hexagonal ZnCaOS (P6$_3$mc, hexagonal) by r2SCAN => electronic permittivity by r2SCAN 4.44
tetragonal BaLi$_2$Ge$_2$ (I4/mmm, tetragonal) by r2SCAN => density 4.24 g/cm³, cohesive energy 3.09 eV/atom, states at Fermi level 0.51 per eV per atom